DFT results

When As4CaIn2Sr2 (010) [C2/m, no. 12] (slab thickness = 8.5 Å) is calculated with WC (remark: doubtful: it includes the strain energy of another functional's geometry), the surface energy is 0.79 J/m².
We ran rSCAN on Au3S2Se2Ta [Cmm2, no. 35] (remark: doubtful: it includes the strain energy of another functional's geometry) and found that its energy of mixing from Au3TaSe4 and Au3TaS4 in the P-43m structure is -4.678 meV/atom.